DFT results

CoMnO4 (space group Cmmm) by r2SCAN => V/N 8.9 Å^3/atom
TaW2MoB4 (space group Pmm2, no. 25) by r²SCAN, from the Fermi surface => ⟨ħω_p⟩ 6.04 eV